First-principles data

At the LAK ΔSCF on r2SCAN geometries level, a Ti atom (bonded to 1 O at 2.02 Å and 4 N at 2.04 to 2.17 Å; 2.2 Å from the defect's centre; in the electrode's outer plane against the amorphous HfO2) at an N vacancy (in the electrode's outer plane against the amorphous HfO2) in a stack of amorphous HfO2 and amorphous SiO2 between TiN(001) electrodes with 1.7 more O per nm² (remark: atoms' shifts narrowly missed their lab check; one small model of the interface; the stack has a lower, rebuilt form) shows a Ti 2p3/2 CEBE (zero at E_F, scale calibrated to one measured line) of 455.04 eV and a Ti 2p XPS chemical shift from the mean line of the electrode interior in the defect-free stack of 0.04 eV.

According to r2SCAN ΔSCF on r2SCAN+rVV10 geometries, a surface Ti atom (bonded to 5 N, and to P of the adsorbate; 0.1 Å below the adsorbate-free surface's top heavy atom) beside reacted PCl3 (split into Cl2P (on Ti) and Cl (on Ti)) on TiN(100) (clean surface) (coverage 0.86 per nm²) (remark: its lab check passed, but had no case like this; its calibration, in a metal, may not carry over; other products may be lower) has a BE(Ti 2p3/2) relative to the Fermi edge with single-line experimental calibration of 454.78 eV.

According to r2SCAN ΔSCF, a Ti atom (bonded to 3 N at 2.01 to 2.10 Å and 2 O at 2.02 to 2.19 Å; 2.0 Å from the defect's centre; in the electrode's outer plane) at an O vacancy (0.9 Å outside the electrode's outer plane) in a stack of metal-insulator-metal stack of monoclinic (001) HfO2 with (111) TiN electrodes (remark: atoms' shifts narrowly missed their lab check; one small model of the interface) has a Ti 2p3/2 CEBE (zero at E_F, scale calibrated to one measured line) of 454.70 eV and a Ti 2p XPS chemical shift from the mean line of the electrode interior in the defect-free stack of -0.51 eV.

According to HSE06 ΔSCF on r2SCAN+rVV10 geometries, a Ti atom (in C6H18N3Ti; bonded to 3 N, and to O of the surface) of the adsorbed product of the step O-H* + Ti(NMe2)4 → O-Ti(NMe2)3* + HNMe2 on AlN(10-10), with one OH on each top Al and one H on each top N (coverage 1.08 per nm²) (remark: its lab check passed, but had no case like this; the surface is metastable, as it has a lower form; its calibration, in a metal, may not carry over; the product may have lower forms; less sure for a transition metal in a compound) has a Ti 2p3/2 binding energy (referenced to the vacuum level of the adsorbate-free surface, calibrated to one measured line) of 461.10 eV.

At the r2SCAN ΔSCF level, a Ti atom (bonded to 1 H at 1.82 Å and 3 N at 2.05 to 2.11 Å; bonded to the added H; in the electrode's outer plane that the polarization points towards) at interstitial H (1.8 Å into the orthorhombic Hf0.5Zr0.5O2 from the electrode's outer plane that the polarization points towards) in a stack of orthorhombic Hf0.5Zr0.5O2 capacitor with TiN(111) electrodes (remark: atoms' shifts narrowly missed their lab check; one small model of the interface; the stack's own moments are left out) shows a Ti 2p3/2 CEBE (zero at E_F, scale calibrated to one measured line) of 454.63 eV and a Ti 2p XPS chemical shift from the mean line of the electrode interior in the defect-free stack of -0.48 eV.

According to r2SCAN ΔSCF on r2SCAN+rVV10 geometries, a surface Ti atom (bonded to 5 O, and to F of the adsorbate; 0.9 Å below the adsorbate-free surface's top heavy atom) beside intact adsorbed octafluorocyclobutane on pristine (101) facet of anatase TiO2 (coverage 0.86 per nm²) (remark: its lab check passed, but had no case like this; its calibration, in a metal, may not carry over; less sure for a transition metal in a compound) has a Ti 2p3/2 binding energy (referenced to the vacuum level of the adsorbate-free surface, calibrated to one measured line) of 463.32 eV.

At the PBEsol ΔSCF on r2SCAN+rVV10 geometries level, a surface Ti atom (bonded to 2 H and 9 Ti, and to Si of the adsorbate; 0.2 Å above the adsorbate-free surface's top heavy atom) beside the adsorbed product of the step SiH4 → SiH3* + H* on adsorbate-free Ti(0001) (coverage 0.84 per nm²) (remark: its lab check passed, but had no case like this; the product may have lower forms) shows a BE(Ti 2p3/2) relative to the Fermi edge with single-line experimental calibration of 453.72 eV and a Ti 2p3/2 core-level shift with respect to the substrate line of -0.01 eV.

At the r2SCAN ΔSCF on r2SCAN+rVV10 geometries level, a Ti atom (bonded to 4 O, and to O of the surface) of intact adsorbed Ti(OMe)4 on hydroxylated α-Al2O3(0001) (15.3 bridging OH/nm²) (coverage 0.73 per nm²) (remark: its lab check passed, but had no case like this; its calibration, in a metal, may not carry over; less sure, as electrons probably drifted into a level that the hole pulls down; less sure for a transition metal in a compound) shows a Ti 2p3/2 binding energy (referenced to the vacuum level of the adsorbate-free surface, calibrated to one measured line) of 462.10 eV.

At the RPBE ΔSCF on r2SCAN+rVV10 geometries level, a surface Ti atom (bonded to 8 Si, and to N of the adsorbate; 0.1 Å above the adsorbate-free surface's top heavy atom; one of 2 alike) beside intact adsorbed Sn(NMe2)4 on bare C54-TiSi2(001) (coverage 0.64 per nm²) (remark: its lab check passed, but had no case like this; the thin slab distorts; the surface is metastable, as it has a lower form; partly dissociated, with a bond stretched by over 18%; its calibration, in a metal, may not carry over; at best metastable, as a reacted form is lower) shows a BE(Ti 2p3/2) relative to the Fermi edge with single-line experimental calibration of 454.23 eV.

According to RPBE ΔSCF on r2SCAN+rVV10 geometries, a Ti atom (bonded to 4 Cl, and to N and 2 Ta of the surface) of intact adsorbed TiCl4 on bare cubic TaN(100), distorted (coverage 0.65 per nm²) (remark: its lab check passed, but had no case like this; the thin slab distorts; the surface is metastable, as it has a lower form; the slab is probably too thin, so it may be 0.4 eV off; its calibration, in a metal, may not carry over; less sure for a transition metal in a compound) has a BE(Ti 2p3/2) relative to the Fermi edge with single-line experimental calibration of 454.49 eV.